Computed values

Within r²SCAN, BaSr₂CaSe₄ (Cmmm, No. 65) (biaxially strained by +1.5% in the (010) plane, cell otherwise fixed) is found to have an energy relative to the unstrained cell of 4.807 meV/atom and a mean in-plane stress, positive in tension of 1.585 GPa.

In₃GaPSb₃ (Pm, No. 6) ([001]–[010] shear strain: +3%) was studied in SOGGA, where its energy relative to the unstrained cell equals 2.077 meV/atom and its shear stress equals 0.747 GPa.

Sn₃GeS₂Se₆ (P3m1, No. 156) (under biaxial strain of -1.6% in the (0001) plane) was studied in MACE-MPA-0+D3(BJ) (machine-learned potential), where its energy relative to the unstrained cell equals 5.149 meV/atom and its mean in-plane stress, positive in tension equals -2.240 GPa.

TaNiGa (F-43m, No. 216) (biaxially strained by +2% in the (001) plane, cell otherwise fixed) was studied in r²SCAN, where its energy relative to the unstrained cell equals 15.56 meV/atom and its mean in-plane stress, positive in tension equals 7.702 GPa.

ordered Mg₀.₅Zn₀.₅O (R-3m, No. 166) (ε_[0001] = -0.8%, uniaxial) was studied in MACE-MPA-0 (machine-learned potential), where its energy relative to the unstrained cell equals 0.517 meV/atom and its uniaxial stress, positive in tension equals -2.080 GPa.

Within r2SCAN+D4, MgCd₂S₃ (P-3m1, No. 164) (under biaxial strain of -0.5% in the (0001) plane) is found to have an energy relative to the unstrained cell of 0.585 meV/atom and a mean in-plane stress, positive in tension of -0.777 GPa.

Hg₂Zn₃SSe₄ (R3m, No. 160) (under biaxial strain of +1.2% in the (11-20) plane) was studied in Stillinger-Weber (force field), where its energy relative to the unstrained cell equals 2.319 meV/atom and its mean in-plane stress, positive in tension equals 1.270 GPa.

Within MACE-MPA-0 (machine-learned potential), V3C2N (Immm) (+1% biaxial strain in the (001) plane) is found to have an energy relative to the unstrained cell of 3.241 meV/atom and a mean in-plane stress, positive in tension of 5.719 GPa.

Within MACE-MPA-0 (machine-learned potential), In5NP2As2 (R3m) (-2.4% biaxial strain in the (0001) plane, other dimensions held) is found to have an energy relative to the unstrained cell of 14.69 meV/atom and a mean in-plane stress, positive in tension of -4.040 GPa.

Within GGA-PBEsol, GaAlS₂Se (Cm, No. 8) (ε_[010] = +1.2%, uniaxial) is found to have an energy relative to the unstrained cell of 0.836 meV/atom and a uniaxial stress, positive in tension of 1.062 GPa.

LiCa₂PSe (P4/mmm, No. 123) (biaxially strained by -4.5% in the (001) plane, cell otherwise fixed) was studied in GGA-PBEsol, where its energy relative to the unstrained cell equals 47.80 meV/atom and its mean in-plane stress, positive in tension equals -7.425 GPa.

AgAlSiS₄ (I-4, No. 82) (biaxially strained by +1% in the (001) plane, cell otherwise fixed) was studied in DFT-LDA, where its energy relative to the unstrained cell equals 1.177 meV/atom and its mean in-plane stress, positive in tension equals 0.896 GPa.

Within MS-B86bl, ilmenite-type zinc metatitanate (ε_[0001] = +1.5%, uniaxial) is found to have an energy relative to the unstrained cell of 1.802 meV/atom and a uniaxial stress, positive in tension of 3.331 GPa.

BaCaIn₂Al₂Te₈ (P422, No. 89) (under biaxial strain of -2% in the (001) plane) was studied in GGA-PBEsol, where its energy relative to the unstrained cell equals 4.653 meV/atom and its mean in-plane stress, positive in tension equals -1.146 GPa.

Within MACE-MPA-0 (machine-learned potential), Ti₂VSi₂ (P4/mbm, No. 127) (ε_[110] = +0.5%, uniaxial) is found to have an energy relative to the unstrained cell of 0.271 meV/atom and a uniaxial stress, positive in tension of 1.166 GPa.

ordered Sc₀.₅Ga₀.₅N (P2/m, No. 10) (under biaxial strain of -1.2% in the (100) plane) was studied in r²SCAN, where its energy relative to the unstrained cell equals 4.435 meV/atom and its mean in-plane stress, positive in tension equals -5.809 GPa.

Within optPBE-vdW, beryllium monoxide (BeO) (P4₂/mnm, No. 136) (under biaxial strain of +1.5% in the (110) plane) is found to have an energy relative to the unstrained cell of 4.448 meV/atom and a mean in-plane stress, positive in tension of 6.683 GPa.

Ga₄B₂As₃Sb₃ (P3m1, No. 156) (biaxially strained by +1.5% in the (0001) plane, cell otherwise fixed) was studied in N12, where its energy relative to the unstrained cell equals 4.390 meV/atom and its mean in-plane stress, positive in tension equals 2.117 GPa.

Within MACE-MPA-0 (machine-learned potential), ZnHgSe2 (Cm) (+2% uniaxial strain along [001]) is found to have an energy relative to the unstrained cell of 1.597 meV/atom and a uniaxial stress, positive in tension of 0.955 GPa.

BaCaAg2As2 (P-3m1) (-1% biaxial strain in the (11-20) plane) was studied in BEEF-vdW, where its energy relative to the unstrained cell equals 1.421 meV/atom and its mean in-plane stress, positive in tension equals -0.874 GPa.

Within r²SCAN, Hg₂Zn₄S₅Se (R3m, No. 160) (biaxially strained by +2% in the (0001) plane, cell otherwise fixed) is found to have an energy relative to the unstrained cell of 7.911 meV/atom and a mean in-plane stress, positive in tension of 2.745 GPa.

Within PET-OMat-S (machine-learned potential), ordered Ta₀.₅Nb₀.₅P (Pmm2, No. 25) (biaxially strained by +1.5% in the (010) plane, cell otherwise fixed) is found to have an energy relative to the unstrained cell of 9.430 meV/atom and a mean in-plane stress, positive in tension of 6.093 GPa.

Within r²SCAN, Al4AsSb3 (P-4m2) (+1% uniaxial strain along [100]) is found to have an energy relative to the unstrained cell of 0.783 meV/atom and a uniaxial stress, positive in tension of 0.900 GPa.

Within PBEsol+D3(BJ), ordered Ga₀.₅Al₀.₅N (P4/mmm, No. 123) (under biaxial strain of -2% in the (100) plane) is found to have an energy relative to the unstrained cell of 14.57 meV/atom and a mean in-plane stress, positive in tension of -13.64 GPa.